| Compound | Space group | Method | Eg^dir − Eg (DD-r2SCANH) [eV] |
|---|---|---|---|
| orthorhombic BaLuCuSe3 | Cmcm | DD-r2SCANH with spin-orbit coupling | 0.29 |
| CaBe(CO3)2 | C2221 | DD-r2SCANH | 0.14 |